Calculated properties

At the r2SCAN level, tetragonal Mg₃TiPd₁₂ (P4/mmm, tetragonal) shows a density of states at the Fermi energy of 0.91 per eV per atom.
According to r2SCAN+rVV10, orthorhombic PdTe₂ (Pnnm, orthorhombic) has a density of states at the Fermi energy of 0.48 per eV per atom.
According to r2SCAN+rVV10, orthorhombic CrSnTe₄ (Imma, orthorhombic) has a density of states at the Fermi energy of 0.42 per eV per atom.
At the r2SCAN level, YScCu (Pnma) shows a density of states at the Fermi energy of 0.66 per eV per atom.
At the r2SCAN level, hexagonal ScS (P6₃/mmc, hexagonal) shows a density of states at the Fermi energy of 0.39 per eV per atom.
At the r2SCAN level, orthorhombic Er₂Ni₂Al (Immm, orthorhombic) shows a density of states at the Fermi energy of 0.54 per eV per atom.
According to r2SCAN, Mg2AgZn2 (C2/c) has a density of states at the Fermi energy of 0.26 per eV per atom.
According to r2SCAN, tetragonal Y₁₂Al₇P (I4/mcm, tetragonal) has a density of states at the Fermi energy of 0.47 per eV per atom.
According to r2SCAN+rVV10, MnTa2Te6 (C2/m) has a density of states at the Fermi energy of 0.41 per eV per atom.
At the r2SCAN level, cubic Sr₂MgTaO₆ (Fm3̄m, cubic) shows a density of states at the Fermi energy of 0.33 per eV per atom.
According to r2SCAN, La4NiB14 (P4/mnc) has a density of states at the Fermi energy of 0.16 per eV per atom.
At the r2SCAN+rVV10 level, rhombohedral AuSn₃Te₄ (R3m, rhombohedral) shows a density of states at the Fermi energy of 0.37 per eV per atom.